{"compound": "Mo₂ReS₆", "space_group": "Cm", "method": "PBE+D3(BJ)", "volume [Å³/atom]": 17.0}
{"compound": "Sc₃In₃Ga₂BAl₃N₁₂", "space_group": "P3", "method": "r2SCAN meta-GGA", "volume [Å³/atom]": 12.3}